Computed values

At the PBEsol at r2SCAN's lattice level, B on Si's site next to Cl on C's site in 4H-SiC (P63mc) (4H polytype, charge 0, C1 symmetry) shows a mean distance from B to 3 C neighbours (for the defect's B) of 1.642 Å.